At the DFT (PBE) level, tin titanium oxide (SnTiO3) in Imma (remark: doubtful) shows a harmonic mean of the directional hole effective masses of 0.365 m₀.
According to r2SCAN+D3(BJ), gamma-Si3N4 in Fd-3m (+1.5% biaxial strain in the (001) plane, other dimensions held) (remark: doubtful) has a harmonic mean of the directional hole effective masses of 0.757 m₀.